When orthorhombic SnCu2S3 in Cmc2_1, no. 36 is calculated with r2SCAN with spin–orbit coupling (remark: The undoped crystal's own electrons and holes change the coefficient by 10 μV/K or more up to 10¹⁹ per cm³ at 300 K, up to 10²⁰ at 600 K and up to 10²⁰ at 900 K, and the second set's often at heavier doping and lower temperature too. Those values, of which some even have their sign reversed, hang on the gap, and on giving electrons and holes the same relaxation time. r2SCAN usually makes a gap too narrow. HSE06 gives these bands a gap of 0.70 eV), the intrinsic charge-carrier density (ni, 300 K) is 1.6e+18 cm⁻³, the intrinsic charge-carrier density (ni, 600 K) is 9e+18 cm⁻³ and the intrinsic charge-carrier density (ni, 900 K) is 3e+19 cm⁻³. We ran HSE06 with spin–orbit coupling on free carriers (electrons) in rhombohedral NiCaF6 in R-3, no. 148 (remark: The electrons are so heavy that they may hop rather than move in bands, which the calculation assumes) and found that its peak thermoelectric power factor per relaxation time at 300 K is 16 ×10¹⁰ W/(m K² s), its peak thermoelectric power factor per relaxation time at 600 K is 13 ×10¹⁰ W/(m K² s) and its peak thermoelectric power factor per relaxation time at 900 K is 9.9 ×10¹⁰ W/(m K² s). When free carriers (electrons) in orthorhombic MgSrBaAsP in Cmc2_1, no. 36 is calculated with r2SCAN with spin–orbit coupling, the absolute Seebeck coefficient S(T = 900 K) at doping level N = 1e+18 cm⁻³ is -555 μV/K, the absolute Seebeck coefficient S(T = 900 K) at doping level N = 1e+19 cm⁻³ is -360 μV/K, the absolute Seebeck coefficient S(T = 900 K) at doping level N = 1e+20 cm⁻³ is -182 μV/K and the absolute Seebeck coefficient S(T = 900 K) at doping level N = 1e+21 cm⁻³ is -89 μV/K. We ran r2SCAN+U on orthorhombic Fe2MgO4 in Cmcm, no. 63 and found that its rms displacement of O along the a axis at 298 K is 0.072 Å, its O rms displacement from equilibrium along b, ⟨u_b²⟩^(1/2), at 298 K is 0.070 Å and its root-mean-square displacement of oxygen along the c axis at 298 K is 0.077 Å. We ran r2SCAN with spin–orbit coupling on Ca6Ge2NF in Fm-3m (remark: The undoped crystal's own electrons and holes change the coefficient by 10 μV/K or more up to 10¹⁸ per cm³ at 600 K and up to 10¹⁹ at 900 K, and the second set's often at heavier doping and lower temperature too. Those values hang on the gap, and on giving electrons and holes the same relaxation time. r2SCAN usually makes a gap too narrow. HSE06 gives these bands a gap of 0.66 eV) and found that its intrinsic Seebeck coefficient at 300 K with DOS scattering is 64 μV/K, its intrinsic Seebeck coefficient at 600 K with DOS scattering is 25 μV/K and its intrinsic Seebeck coefficient at 900 K with DOS scattering is 10 μV/K. We ran HSE06 with spin–orbit coupling on Sr6GaN5 in P63/mcm and found that its σ/τ (undoped, 900 K) is 0.0080 ×10¹⁸ per Ω m s. We ran r2SCAN on rhombohedral MgLa2SiO6 in R-3, no. 148 and found that its mean longitudinal optical phonon energy is 67 meV. We ran r2SCAN on trigonal GaInAg2O4 in P-3m1, no. 164 (temp. 300 K) and found that its κL ∥ a (within one 100 nm grain) is 7.8 W/m-K, its lattice thermal conductivity along the b axis within a single 100 nm grain is 7.8 W/m-K and its c-axis κph within one 100 nm crystallite is 9.0 W/m-K. We ran r2SCAN on orthorhombic Bi2BaO6 in Fddd, no. 70 and found that its frequency of the highest phonon mode is 600 1/cm, its mean vibrational frequency is 303 1/cm, its Debye temperature ΘD based on the mean phonon frequency ⟨ω⟩ is 581 K, its widest phononic band gap is 71 1/cm, its ZPE is 56.3 meV/atom and its constant-volume specific heat capacity at 298 K is 0.279 J/g·K. We ran r2SCAN on orthorhombic CuLaBaO3 in Cmcm, no. 63 (remark: has imaginary modes; without LO-TO splitting) and found that its highest Γ-point phonon frequency is 658 1/cm. We ran r2SCAN on cubic AlGa3N4 in P-43m, no. 215 and found that its position of the strongest Raman peak is 572 1/cm, its % of total integrated Raman intensity in the dominant peak is 74, its Raman efficiency (strongest line) is 76 ×10⁻⁹ per cm per sr, its combined scattering efficiency of all Raman-active modes is 100 ×10⁻⁹ per cm per sr and its average electronic contribution to the dielectric constant is 5.12. When orthorhombic InScBa2S5 in Cmc2_1, no. 36 is calculated with r2SCAN+rVV10, the root-mean-square displacement of Ba along one axis at 298 K is 0.101 Å, the root-mean-square displacement of Sc along one axis at 298 K is 0.096 Å, the root-mean-square displacement of In along one axis at 298 K is 0.106 Å and the root-mean-square displacement of S along one axis at 298 K is 0.101 Å.